Calculated properties

rev-vdW-DF2 run on gaseous Hf(C5H15N2Si)3Cl (C5H15N2Si has SMILES CN(C)[N-][Si](C)(C)C), from the crystal with space group P21/c, 4 formula units per primitive cell, hypothetical packing copied from the Zr analogue finished: total dipole moment = 6.93 D, d_avg(Hf–Cl) = 2.439 Å, d_avg(Hf–N) = 2.194 Å
ωB97X-D3(BJ) run on gaseous PtH(SiHCl2)(CH3)2(CO)2 finished: permanent dipole moment = 3.88 D